Simulation summary

compound  symmetry  system  functional  result
Mg4RhAg  P4/mmm  at 3 GPa  r²SCAN  lowest zone-center optical phonon frequency (negative if imaginary) 73.98 cm⁻¹
Hg₆S₅Se  P3m1  -  PET-MAD-S 1.6 (machine-learned potential)  lowest zone-center optical phonon frequency (negative if imaginary) 14.89 cm⁻¹
SrGeV2O8  P-3  -  PET-OMat-S (machine-learned potential)  lowest zone-center optical phonon frequency (negative if imaginary) -32.26 cm⁻¹
hafnium digermanide  Cmcm  +1.5% biaxial strain in the (001) plane, other dimensions held  PET-MAD-S 1.6 (machine-learned potential)  lowest zone-center optical phonon frequency (negative if imaginary) 67.39 cm⁻¹
NiCuIn4  P4/mmm  on the lattice of NiAuIn4  SevenNet-0 (machine-learned potential)  lowest zone-center optical phonon frequency (negative if imaginary) 46.90 cm⁻¹
HfZr2Cu  P4/mmm  +1.6% biaxial strain in the (001) plane, other dimensions held  PET-OMat-S (machine-learned potential)  lowest zone-center optical phonon frequency (negative if imaginary) 93.13 cm⁻¹
NiAu₂Zn  P4/mmm  -  GGA-PBEsol  lowest zone-center optical phonon frequency (negative if imaginary) 70.32 cm⁻¹
SrCa₂NP  P4/mmm  -  PET-OMAD-S+D3(BJ) (machine-learned potential)  lowest zone-center optical phonon frequency (negative if imaginary) -52.44 cm⁻¹
RhSn₂  I4/mcm  +3% biaxial strain in the (110) plane  GGA-PBEsol  lowest zone-center optical phonon frequency (negative if imaginary) 83.51 cm⁻¹
MgTa₂C  R3̄m  -  GGA-PBEsol  lowest zone-center optical phonon frequency (negative if imaginary) 127.5 cm⁻¹; 300 K lattice-scattering resistivity in the basal plane 40.04 uOhm cm; phonon-limited resistivity along the c axis at 300 K 32.95 uOhm cm; λ 0.340; electron mean free path λ (300 K) 8.594 nm
Mg3Au2Cu  Cmmm  -  HSEsol  lowest zone-center optical phonon frequency (negative if imaginary) 42.93 cm⁻¹
fluorite-type PtSn₂  -  -  BEEF-vdW  lowest zone-center optical phonon frequency (negative if imaginary) 116.8 cm⁻¹
NiCu2Zn  Fm-3m  -  HSE06  lowest zone-center optical phonon frequency (negative if imaginary) 166.8 cm⁻¹
SnSi₃  P4̄m2  -  GGA-PBEsol  lowest zone-center optical phonon frequency (negative if imaginary) 89.20 cm⁻¹; orientation-averaged phonon thermal conductivity at 300 K 49.70 W/(m·K); phonon thermal conductivity perpendicular to the c-axis at 300 K 54.96 W/(m·K); c-axis lattice thermal conductivity at 300 K 39.17 W/(m·K); directionally averaged lattice thermal conductivity at 300 K without isotope scattering 55.31 W/(m·K)
Cs2SCl4IBr  I4mm  -  GGA-PBEsol  lowest zone-center optical phonon frequency (negative if imaginary) 37.86 cm⁻¹; mean electronic dielectric constant ε_∞ 4.591; orientationally averaged refractive index in the long-wavelength limit 2.143
In₃Al₂P₄Sb  Imm2  -1.6% uniaxial strain along [100]  GGA-PBEsol  lowest zone-center optical phonon frequency (negative if imaginary) 38.61 cm⁻¹
Rb₂AgRhH₆  P3̄m1  -4.5% biaxial strain in the (0001) plane  GGA-PBEsol  lowest zone-center optical phonon frequency (negative if imaginary) 40.50 cm⁻¹; mean electronic dielectric constant ε_∞ 3.996; orientationally averaged refractive index in the long-wavelength limit 1.999; linear birefringence (e-ray index minus o-ray index) 0.482
Bi₂S₂Se  R3̄m  +0.8% uniaxial strain along [1-100]  rev-vdW-DF2  lowest zone-center optical phonon frequency (negative if imaginary) 45.17 cm⁻¹
Co₃Si  P6₃/mmc  -  GGA-PBEsol  lowest zone-center optical phonon frequency (negative if imaginary) 52.64 cm⁻¹
Fe₂Co  I4/mmm  at 8 GPa  MACE-MPA-0 (machine-learned potential)  lowest zone-center optical phonon frequency (negative if imaginary) 211.8 cm⁻¹
IrCoZnGa  F4̄3m  -  MACE-MPA-0 (machine-learned potential)  lowest zone-center optical phonon frequency (negative if imaginary) 155.0 cm⁻¹
ScInSe₂  P6₃/mmc  +1% biaxial strain in the (0001) plane  HSE06  lowest zone-center optical phonon frequency (negative if imaginary) 35.75 cm⁻¹
WNi₂  Cmcm  -  SevenNet-0 (machine-learned potential)  lowest zone-center optical phonon frequency (negative if imaginary) 102.3 cm⁻¹
Ta2HfW3  Cmmm  -  GGA-PBEsol  lowest zone-center optical phonon frequency (negative if imaginary) 50.01 cm⁻¹; λ 0.849; electron mean free path λ (300 K) 5.830 nm